{"formula": "La3AuC", "sg": "P21/m", "xc": "r2SCAN", "formation enthalpy [eV per atom]": -0.5}
{"formula": "Y3Ni2Cu", "sg": "P4/mmm", "xc": "r2SCAN", "spectral extent of optical hyperbolicity [eV]": 0.00, "average interband dielectric loss factor ε″ over the 800–2500 nm band": 20}
{"formula": "Cs3Rb4Au5O2", "sg": "Immm", "xc": "r2SCAN", "mean net atomic charge of Cs from Bader analysis [e]": 0.78, "mean net atomic charge of Rb from Bader analysis [e]": 0.80, "mean net atomic charge of Au from Bader analysis [e]": -0.61, "mean net atomic charge of O from Bader analysis [e]": -1.24}
{"formula": "SrGe(AsO4)2", "sg": "C2/m", "xc": "r2SCAN", "conduction-band effective mass [m_0]": 0.47}
{"formula": "YPtSi", "sg": "P-6m2", "xc": "r2SCAN", "L*": 81, "CIE 1976 a* coordinate": -2, "CIELAB b*": 14, "C*_ab": 14}
{"formula": "Ti6Fe5Ir", "sg": "Cmmm", "xc": "r2SCAN", "net spin moment [Bohr magnetons per atom]": 0.1}
{"formula": "LiTiF5", "sg": "C2/c", "xc": "r²SCAN shifted to the HSE06 gap", "RI (long-wavelength limit)": 1.53, "electronic contribution to the dielectric constant": 2.33, "index of refraction n for 589 nm light": 1.54, "long-wavelength Δn": 0.092, "birefringence at 589 nm": 0.099, "V_d": 44}
{"formula": "Ba2Mn3O8", "sg": "C2/m", "xc": "r²SCAN+U", "occupation n_5p per Ba atom": 5.8, "occupied Ba 5p band center relative to the valence band maximum [eV]": -10.75, "occupation n_3d per Mn atom": 4.8, "occupied Mn 3d band center relative to the valence band maximum [eV]": -3.81, "occupation n_2p per O atom": 5.1, "occupied O 2p band center relative to the valence band maximum [eV]": -2.62}
{"formula": "LaSc2O2N", "sg": "P-3m1", "xc": "r2SCAN", "ε_1 at 633 nm": -7.3, "Im(ε) at 633 nm": 4.4}
{"formula": "Ni6(P3O10)(P2O7)2", "sg": "P21/m", "xc": "r²SCAN+U", "Ni 3d PDOS at E_F (states/eV/Ni atom)": 0.41, "P 3p PDOS at E_F (states/eV/P atom)": 0.004, "O 2p PDOS at E_F (states/eV/O atom)": 0.31}
{"formula": "Tl2Pb(TeO3)2", "sg": "R-3m", "xc": "HSE06", "theoretical E_gap [eV]": 3.0}
{"formula": "U2Re2C3", "sg": "C2/m", "xc": "r2SCAN", "remark": "metallic, and in good metals electrons carry most of the heat", "bulk-to-shear modulus ratio": 1.71, "v_l [km/s]": 4.49, "shear-wave speed c_s [km/s]": 2.57, "mean sound velocity v_m [km/s]": 2.86, "T_D [K]": 354, "minimal lattice thermal conductivity (k_min) [W m-1 K-1]": 0.93}